{"compound": "amorphous AlN network", "system": "reaction Al-N + HF → Al-F + H-N of one molecule with one Al-N bond, at one 1.9 Å bond picked as typical, with the attacked Al bonded to 4 N, and the leaving N to 4 Al at angles of 112°, 116° and 121° to the bond, before the molecule comes", "method": "r²SCAN+rVV10", "remark": "a learned potential made the glass", "Bader charge of the attacked Al [e]": 2.41, "Bader charge of the leaving N [e]": -2.40}
{"compound": "amorphous Zr₂Al₂O₇ network", "system": "reaction Al-O + NH3 → Al-NH2 + H-O of one molecule with one Al-O bond, at one 1.83 Å bond picked for a low transition state, with the attacked Al bonded to 5 O, and the leaving O to 2 Al and 1 Zr at angles of 111° and 127° to the bond, in the product", "method": "r²SCAN+rVV10", "remark": "a learned potential made the glass; other bonds change too; the attacked bond doesn't fully break", "Bader charge of the attacked Al [e]": 2.51, "Bader charge of the leaving O [e]": -1.47, "Bader charge of the molecule's N [e]": -1.58, "Bader charge of the transferred H [e]": 0.63}
{"compound": "amorphous HfAl₂O₅ network", "system": "reaction Al-O + NH3 → Al-NH2 + H-O of one molecule with one Al-O bond, for one 1.85 Å Al–O linkage taken as typical, its target Al having 5 bonds to O and its leaving O bridging 3 Al at 100° and 131° to the linkage, with the molecule at the site before reaction", "method": "r²SCAN+rVV10", "remark": "a learned potential made the glass; other bonds change too", "Bader charge of the attacked Al [e]": 2.50, "Bader charge of the leaving O [e]": -1.65, "Bader charge of the molecule's N [e]": -1.45, "Bader charge of the transferred H [e]": 0.47}
{"compound": "amorphous Al₂SiO₅ network", "system": "reaction Al-O + H2O → Al-OH + H-O of one molecule with one Al-O bond, single representative site, initially r(Al–O) = 1.81 Å, 4 O on the attacked Al, 3 Al on the leaving O, angles to the bond 110°/115°, final state (FS)", "method": "r²SCAN+rVV10", "remark": "a learned potential made the glass; other bonds change too; the attacked bond doesn't fully break", "Bader charge of the attacked Al [e]": 2.51, "Bader charge of the leaving O [e]": -1.50, "Bader charge of the molecule's O [e]": -1.50, "Bader charge of the transferred H [e]": 0.66}
{"compound": "amorphous Al₂O₃ network", "system": "reaction Al-O + HF → Al-F + H-O of one molecule with one Al-O bond, at one 1.68 Å bond picked for a low product, with the attacked Al bonded to 4 O, and the leaving O to 2 Al at an angle of 125° to the bond, before the molecule comes", "method": "r²SCAN+rVV10", "remark": "a learned potential made the glass", "Bader charge of the attacked Al [e]": 2.47, "Bader charge of the leaving O [e]": -1.63}